DFT (r2SCAN) run on Si2 Te1 Zr5 in I4/mcm finished: nearest neighbours (Si–Si) = 2.56 Å, nearest neighbours (Zr–Si) = 2.75 Å, nearest neighbours (Zr–Te) = 2.98 Å
r²SCAN+U run on CsNiFeF6 in Imma finished: site moments (Ni) = -1.73 μB, site moments (Fe) = 4.07 μB
DFT (r2SCAN) run on YPd2Cu3 in P6/mmm finished: interband ε2 (0.5 eV) = 148, interband ε2 (0.75 eV) = 73, interband ε2 (1 eV) = 32, interband ε2 (1.25 eV) = 19, interband ε2 (1.5 eV) = 14, interband ε2 (2 eV) = 14
r²SCAN+U run on PbNiF6 in R-3 finished: electrons per atom (filled shells, Pb 6s) = 0.8, band centre from the valence band top (filled shells, Pb 6s) = -7.27 eV, electrons per atom (filled shells, Pb 6p) = 0.6, band centre from the valence band top (filled shells, Pb 6p) = -3.97 eV, electrons per atom (filled shells, Ni 3d) = 8.1, band centre from the valence band top (filled shells, Ni 3d) = -1.38 eV
r²SCAN+rVV10 run on Au1 Cl7 Te1 in P-1 finished: mean Bader charge (Au) = 0.83 e, mean Bader charge (Te) = 1.87 e, mean Bader charge (Cl) = -0.39 e
r²SCAN+rVV10 run on orange HgI2 in I4_1/amd finished: electrons per atom (filled shells, Hg 5d) = 10, band centre from the valence band top (filled shells, Hg 5d) = -6.26 eV, electrons per atom (filled shells, I 5p) = 5.4, band centre from the valence band top (filled shells, I 5p) = -1.61 eV
DFT (r2SCAN) run on ScTi4Se8 in C2 finished: volume = 22.2 Å³ per atom
r²SCAN+U run on Ce2 Mn2 O7 Ra1 in I4/mmm finished: plasma frequency = 1.55 eV, rms Fermi velocity = 2.38 ×10⁵ m/s, resistivity times mean free path = 61.8 ×10⁻¹⁶ Ω m², lowest plasma frequency = 0.60 eV, highest plasma frequency = 1.85 eV, resistivity times mean free path along best axis = 47.2 ×10⁻¹⁶ Ω m²
DFT (r2SCAN) run on EuFe4P12 in Im-3, 151Eu Mössbauer spectrum finished: isomer shift against EuF3 (Eu) = -6.7 mm/s, quadrupole coupling (Eu) = 0.00 mm/s
DFT (r2SCAN) run on Co3 Si1 Y2 in R-3m finished: magnetisation = 0.34 T, spin polarisation at Fermi level = 19 %
r²SCAN+rVV10 run on La1 Pu2 Rb3 Te6 in C2/m finished: nearest neighbours (Pu–Te) = 3.17 Å, nearest neighbours (La–Te) = 3.23 Å, nearest neighbours (Rb–Te) = 3.61 Å
r²SCAN shifted to the HSE06 gap run on Ca2 P4 Ru1 in P2_1/c finished: refractive index at 589 nm (at 9° from a) = 3.64, refractive index at 589 nm (along b) = 3.58, refractive index at 589 nm (nearly perpendicular to the ab plane) = 3.97
DFT (r2SCAN) run on PdAu5Zn8 in I-4 finished: states at Fermi level with spin-orbit coupling = 0.30 per eV per atom
r²SCAN+U+rVV10 run on Ag1 I4 Mn1 Na1 in I-4 finished: electron density of states mass = 0.19 m_e, effective density of conduction states at 300 K = 2e+18 per cm³, distance to the next conduction band of its spin = 1.22 eV, distance to the conduction bottom of the other spin = 0.22 eV, hole mass = 1.7 m_e, hole density of states mass = 2.2 m_e
DFT (r2SCAN) run on Ca1 Ga4 Ir4 La1 in P4/mmm finished: states at the Fermi level per eV per atom of its element (Ca 3d) = 0.48, states at the Fermi level per eV per atom of its element (La 5d) = 0.83, states at the Fermi level per eV per atom of its element (La 4f) = 0.080, states at the Fermi level per eV per atom of its element (Ir 5d) = 0.39, states at the Fermi level per eV per atom of its element (Ga 4s) = 0.078, states at the Fermi level per eV per atom of its element (Ga 4p) = 0.40
r²SCAN + spin-orbit coupling run on CdCl2-type CdBr2 finished: valence spin splitting = 0.00 meV, valence spin splitting coefficient α = 0.00 eV Å, conduction spin splitting = 0.00 meV, conduction spin splitting coefficient α = 0.00 eV Å
DFT (r2SCAN) run on Co1 Ir1 Zr3 in C2/m finished: mean Bader charge (Zr) = 1.28 e, mean Bader charge (Co) = -1.66 e, mean Bader charge (Ir) = -2.19 e
DFT (r2SCAN) run on Mn1 S2 Se2 Ti2 in C2/m finished: elastic constant (C46) = -7.1 GPa
r²SCAN+rVV10 run on Ga1 Se2 in P-1 finished: elastic constant (C44) = 16.7 GPa, elastic constant (C55) = 11.1 GPa, elastic constant (C66) = 12.5 GPa, elastic constant (C14) = 0.6 GPa, elastic constant (C15) = 4.9 GPa, elastic constant (C16) = 2.0 GPa
r²SCAN+rVV10 run on C21H14ClFO2 in P-1 finished: electron mass (at 15° from [1−11]) = 9.9 m_e, electron mass (at 22° from [110]) = 19 m_e, electron mass (at 17° from [111]) = 29 m_e
r²SCAN+rVV10 run on Mn1 Si1 Te3 in R-3 finished: net magnetic moment = 0.80 μB per atom
DFT (r2SCAN) run on Al2 Cr1 Ni9 in P4/mmm finished: resistivity times mean free path along worst axis = 33.8 ×10⁻¹⁶ Ω m², spin polarisation of current = -12 %
DFT (r2SCAN) run on Ag5 Pd1 in Cmmm finished: elastic constant (C11) = 140 GPa, elastic constant (C12) = 104 GPa, elastic constant (C13) = 98.7 GPa, elastic constant (C22) = 138 GPa, elastic constant (C23) = 103 GPa, elastic constant (C33) = 140 GPa
DFT (r2SCAN) run on Mg2ScSbO6 in R3 finished: electron density of states mass = 0.53 m_e, effective density of conduction states at 300 K = 9.6e+18 per cm³, distance to the next conduction band = 1.39 eV, hole mass = 5.0 m_e, hole density of states mass = 14 m_e, effective density of valence states at 300 K = 1.4e+21 per cm³